Calculated properties

With EAM (force field), we obtain for Fe5Ni2 (space group C2/m, No. 12) a G_H of 39.44 GPa, an E_VRH of 107.8 GPa, a Hill-averaged Poisson ratio of 0.366, a polycrystalline longitudinal sound velocity of 4.773 km s⁻¹, an aggregate shear-wave velocity V_S of 2.195 km s⁻¹ and a Debye temperature from elastic constants of 326.3 K.
With PW91, we obtain for a (110)-oriented thortveitite-type In2Si2O7 surface (t_film = 15.6 Å) a conduction band minimum below the vacuum level of 4.94 eV.
Calculations on Hf4Ti3N7 (space group R-3m, No. 166) with r2SCAN yield a D(E) averaged from about 0.4 eV below to about 0.4 eV above E_F of 0.346 states/eV per atom.
With HSE06@PBE, we obtain for a (100)-oriented GeHfO4 surface (space group Cmmm, No. 65) (t_film = 6.6 Å) a valence band maximum below the vacuum level of 9.29 eV.
With PBEsol, we obtain for the (100) surface of SnPb2Se2Te (space group Immm) (8.7 Å film) a specific surface energy of 0.28 J/m^2.
With PBEsol, we obtain for the point defect V_Zr× in C14 Laves phase ZrRe2 (supercell of 36 atoms, under rhenium-rich conditions) a ΔE_f of 3.59 eV.
Calculations on Sc2AlN3 (space group Immm, No. 71) with PET-OMat-S (machine-learned potential) yield a formation energy from the elements of -1.64 eV per atom.
Calculations on a (001)-oriented rock-salt YbS surface (space group Fm-3m, No. 225) (t_film = 8.5 Å) with SCAN (remark: 4f levels left out) yield a conduction band minimum below the vacuum level of 2.64 eV.
With PBE, we obtain for a (001)-oriented NiAsSe surface (space group P213, No. 198) (t_film = 8.8 Å) a D(E) averaged from about 0.2 eV below to about 0.2 eV above E_F of 0.494 states/eV per atom.
With HSE06@PBE, we obtain for the (100) surface of CdZn2S3 (space group I-4m2) (5.9 Å film) a calculated band gap of 2.99 eV.
Calculations on a (11-20)-oriented Al2NP surface (space group R3m, No. 160) (t_film = 6.9 Å) with PBE yield a specific surface energy of 0.46 J/m^2.
With r2SCAN, we obtain for a neutral Sc interstitial in ScInSi2O7 (space group C2) (33-atom cell, from the pure elements) (remark: doubtful) a ΔE_f of 1.35 eV.
Calculations on a (11-20)-oriented VGe2Sb surface (space group R3m, No. 160) (t_film = 3.6 Å) with r2SCAN yield a valence band maximum below the vacuum level of 4.93 eV.
With rSCAN, we obtain for an ultrathin sheet of WMoS4 (biaxially strained in-plane by +1%) a valence band maximum below the vacuum level of 6.08 eV.
In the lab, SiO2 (phase not stated) shows a mean surface energy of 0.2577 J/m² (powder, filler surface in air, sum of dispersion and polar components, gravimetric wetting measurement). Calculations on a (110) slab of orthorhombic tridymite (SiO2) (space group C2221, No. 20) (t_film = 13.2 Å) with MACE-MPA-0 (machine-learned potential) yield a specific surface energy of 1.69 J/m^2.
Calculations on S substituting for N (site 3 of 4) in Ge3N4 (space group P31c) (1 in 16) with mBJ yield a calculated largest eigenvalue gap in the neighborhood of the Fermi level of 2.684 eV and a calculated HOMO-LUMO gap of 0.000 eV.